Computed values

Ge2V2Te5 in P-3m1 by LDA (remark: doubtful: it includes the strain energy of another functional's geometry) -> formation energy 0.0 eV per atom
AuCu3-type LaPd3 by RPBE -> formation energy -0.8 eV per atom
TiNi2Al in Fm-3m, cubic by RPBE -> formation energy -0.6 eV per atom
CuGaTe2 in I4_1/amd, tetragonal by PBEsol+D3(BJ) (remark: doubtful: it includes the strain energy of another functional's geometry) -> formation energy -0.1 eV per atom [experimental value: CuGaTe2 (I-42d): formation enthalpy -168.2 kJ/mol]